DFT results

With r²SCAN, we obtain for Au9Zn4 in No. 87 a bulk modulus B of 140 GPa.